Computed values

| compound | space group | system | theory | density of states within about 0.4 eV of the Fermi energy [states/eV per atom] |
|---|---|---|---|---|
| BaIr2Ga9 | P6/mmm | neutral Ba-on-Ir antisite, 24-atom cell | HSE06 | 0.300 |
| YAuBi2 | P4/mmm | - | HISS | 0.392 |